{"compound": "SrO/BaO superlattice (rock salt, (111) orientation)", "system": "alternating 2 and 2 cation layers, zero-stress cell, space group R-3m, pseudocubic axes a ≤ b ≤ c, single domain, 0 K, constant strain", "method": "r2SCAN+rVV10 with PBEsol's Born charges and ε∞", "remark": "not checked against measurements", "smallest principal component of the static permittivity tensor": 27.4, "middle eigenvalue of ε_static": 30.0, "largest eigenvalue of the static dielectric tensor": 30.0}
{"compound": "perovskite (SrTiO3)_8 containing 6 Sr-site Ba and 6 Ti-site Zr", "system": "one quasi-random cell, stress-free, space group Cm, pseudocubic axes a ≤ b ≤ c, single domain at 0 K and fixed strain", "method": "LDA", "remark": "the same calculation in r2SCAN+rVV10 missed its lab check; the cell is polar, so this may be a frozen ferroelectric's response; omits the quantum motion that keeps real SrTiO3 non-polar", "smallest principal component of the static permittivity tensor": 42.6, "middle eigenvalue of ε_static": 61.6, "largest eigenvalue of the static dielectric tensor": 73.3}
{"compound": "perovskite (SrZrO3)_8 containing 1 substitutional Mg at Sr positions", "system": "stress-free cell, Pm, pseudocubic setting a ≤ b ≤ c, monodomain state at 0 K, mechanically clamped", "method": "GGA-PBEsol", "remark": "the same calculation in r2SCAN+rVV10 missed its lab check; the cell is polar, so this may be a frozen ferroelectric's response", "smallest principal component of the static permittivity tensor": 29.4, "middle eigenvalue of ε_static": 33.9, "largest eigenvalue of the static dielectric tensor": 34.9}
{"compound": "perovskite SrZrO3 with 1 Zn for Zr and 2 Nb for Zr in 8 formula units", "system": "lowest arrangement found, stress-free, space group P-1, pseudocubic axes a ≤ b ≤ c, single domain at 0 K and fixed strain", "method": "GGA-PBEsol", "remark": "the same calculation in r2SCAN+rVV10 missed its lab check", "smallest principal component of the static permittivity tensor": 42.8, "middle eigenvalue of ε_static": 46.6, "largest eigenvalue of the static dielectric tensor": 60.2}
{"compound": "perovskite (SrZrO3)_8 containing 4 substitutional Hf at Zr positions", "system": "single-domain crystal at 0 K modeled by one zero-stress SQS, strain held fixed, space group P-1, pseudocubic lattice constants a ≤ b ≤ c", "method": "GGA-PBEsol", "remark": "the same calculation in r2SCAN+rVV10 missed its lab check", "smallest principal component of the static permittivity tensor": 31.2, "middle eigenvalue of ε_static": 34.8, "largest eigenvalue of the static dielectric tensor": 35.2}
{"compound": "perovskite-type CaTiO3 co-doped on the Ti sublattice with 1 Ga and 1 Ta per 8 formula units", "system": "0 K clamped monodomain response, lowest-energy atomic arrangement found, zero-stress geometry in P1, axes apc ≤ bpc ≤ cpc", "method": "r2SCAN+rVV10 with PBEsol's Born charges and ε∞", "remark": "this method missed its lab check; functionals disagree over twofold along one direction; the cell is polar, so this may be a frozen ferroelectric's response; r2SCAN+rVV10 overestimates undoped CaTiO3's permittivity", "smallest principal component of the static permittivity tensor": 88.5, "middle eigenvalue of ε_static": 112, "largest eigenvalue of the static dielectric tensor": 359}
{"compound": "perovskite SrHfO3 with 1 In for Hf and 1 interstitial H in 8 formula units", "system": "lowest arrangement found, stress-free, space group P1, pseudocubic axes a ≤ b ≤ c, single domain at 0 K and fixed strain", "method": "LDA", "remark": "the same calculation in r2SCAN+rVV10 missed its lab check", "smallest principal component of the static permittivity tensor": 22.1, "middle eigenvalue of ε_static": 24.7, "largest eigenvalue of the static dielectric tensor": 29.6}
{"compound": "Ruddlesden-Popper Ba4Zr3O10", "system": "(001) film at 0% biaxial strain, space group I4/mmm, the ideal Ruddlesden-Popper cell's axes a ≤ b, single domain at 0 K and fixed strain", "method": "r2SCAN+rVV10 with PBEsol's Born charges and ε∞", "remark": "not checked against measurements", "smallest principal component of the static permittivity tensor": 27.5, "middle eigenvalue of ε_static": 44.7, "largest eigenvalue of the static dielectric tensor": 44.7}